* a shorted capacitor of wurtzite Al0.67Sc0.33N (0001) between Mo(110) electrodes, 6 cation planes thick, ordered alloy with zigzag chains of the rarer cation, bcc Mo strained to fit the film, abrupt single-domain model, at the interface that the polarization points away from: r²SCAN+rVV10 (remark: not checked against measurements) areal density of contacts from the film's Sc to the electrode's Mo 15.7 per nm², shortest length of contacts from the film's Sc to the electrode's Mo 2.74 Å, mean length of contacts from the film's Sc to the electrode's Mo 3.28 Å